Calculated properties

compound, symmetry, system, theory, result
ScGaO3, C2/c, -, MACE-MPA-0 (machine-learned potential), atomic volume 12.1 Å^3/atom
CrFe3Sb4 (chromium iron antimonide), P-3m1, "(10-10) face, 10.2-Å-thick slab", HSE, net magnetic moment μ 1.38 Bohr magnetons per atom